DFT results

monoclinic hafnium oxide (P21/c, monoclinic), Nb_Hf-Va_O pair, O site surrounded by 4 Hf atoms averaging 2.20 Å away, m_tot(q = -2) = 1 μB, m_tot(q = -3) = 2 μB, q = -3 not in its ground-state configuration / HSE06 (remark: one charge would lose its carrier to a band; such barriers missed their lab check, and real ones can be far lower) / classical capture barrier from the configuration-coordinate curves (electron capture at charge -2): 0.20 eV